Calculated properties

Within ωB97X-D3(BJ), the product complex of the gas-phase ligand exchange MoOCl4 + In(CH3)3 → MoO(CH3)Cl3 + In(CH3)2Cl (singlet) is found to have a r_In–Cl (bond formed during the reaction) of 2.52 Å and a MBO of the In–Cl bond that forms in the reaction of 0.48.

the post-reaction complex for the gas-phase ligand metathesis InCl3 + BBr3 → InBrCl2 + BBr2Cl (singlet) was studied in ωB97X-D3(BJ), where its In–Cl separation for the bond that undergoes scission in the reaction equals 3.70 Å, its Mayer bond order for the indium–chlorine bond that undergoes cleavage in the reaction equals 0.03, its B–Br separation for the bond that undergoes scission in the reaction equals 4.40 Å, its Mayer bond order for the boron–bromine bond that undergoes cleavage in the reaction equals 0.00, its r_In–Br (bond formed during the reaction) equals 2.43 Å and its MBO of the In–Br bond that forms in the reaction equals 1.02.